First-principles data

At the rev-vdW-DF2 level, the reaction Hf(N(CH3)2)(NH)* → Hf(N(CH3)2)* + NH* on Hf/N-terminated HfN(100) (remark: the program warned about an electronic state) shows a Hf-N distance in the transition state (breaking bond) of 3.11 Å, a magnitude of the transition state's imaginary frequency (rigid slab) of 179 cm-1, a net Bader charge on the adsorbate in the transition state of -0.98 e and a zero-point correction to the forward barrier of -0.02 eV.
According to rev-vdW-DF2, Ti_Al in Al3Ta(110) (Al-terminated, top-plane site) has a height of Ti above the clean surface's top atoms of 0.19 Å, a displacement of Ti from the lattice site of 0.19 Å, a distance from Ti to the nearest Al of 2.73 Å, a distance from Ti to the nearest Ta of 2.88 Å, a Bader charge of Ti of 0.73 e and a largest displacement of a host atom of 0.08 Å.
At the HSE06 level, Si at an interstitial site (Si(i)) in cristobalite-like germanium diselenide (I-42d) (remark: a lower state may be missing; the host's gap may be too narrow; this method missed its lab check) shows a transition level above valence band (0/-1) of 1.44 eV, a transition level below conduction band (0/-1) of 1.04 eV, a transition level above valence band (-1/-2) of 1.72 eV and a transition level below conduction band (-1/-2) of 0.76 eV.
At the ωB97M-V//ωB97X-D3(BJ) level, the entrance-channel complex of the gas-phase Al(CH3)2Cl + Al(C2H5)3 → Al(C2H5)(CH3)2 + Al(C2H5)2Cl exchange reaction (in the singlet electronic state) (remark: not checked against measurements) shows an enthalpy at 298 K relative to the separated reactants of -89.1 kJ/mol.
According to rev-vdW-DF2//r2SCAN+rVV10, the reaction Et2S → C2H5S* + C2H5* (Et2S = diethyl sulfide) on bare ruthenium(0001) (1.01 nm² periodic slab model) (remark: not checked against measurements) has a reaction energy (from the separated reactants to the adsorbed products) of -2.67 eV.
According to LC-ωPBE-D3(BJ)/SMD//B3LYP-D4 with no outer waters, the aqueous equilibrium [SiO2(OH)2]²⁻ + C6H6O2 ⇌ [SiO(C6H4O2)(OH)2]²⁻ + H2O (ligand, in any protonation state: catecholate) (remark: not checked against measurements, and ωB97M-V/SMD's mean absolute error on binding constants is 8.1 log units) has a log10 of the equilibrium constant at 25 °C of 7.9.
At the harmonic transition-state theory on r2SCAN+rVV10//rev-vdW-DF2 level, the reaction Rh(EtCp)(cod)* → Rh(cyclo[CH2CH2CHCHCH2CHCHCH])(EtCp)* + H* on Rh(211) (cod: 1,5-cyclooctadiene) (remark: the same calculation in rev-vdW-DF2 missed its lab check on barriers; the barrier may be far too high, as the path may not begin at the reactant's lowest pose; the slab's lower magnetic state isn't used) shows a log10 of the forward rate constant in s⁻¹ (200 °C) of 7.8, a log10 of the forward rate constant in s⁻¹ (300 °C) of 8.6, a log10 of the forward rate constant in s⁻¹ (400 °C) of 9.2, a log10 of the backward rate constant in s⁻¹ (300 °C, per site at unit coverages) of -2.6 and a log10 of the reaction probability per collision from the gas (300 °C) of 0.0.
At the B2GP-PLYP-D3(BJ)//ωB97X-D3(BJ) level, the gas-phase dissociative ionization e⁻ + TaEtCl4 → TaCl4 + C2H5⁺ + 2 e⁻ (remark: not checked against measurements) shows a thermochemical threshold energy at 0 K of 10.41 eV.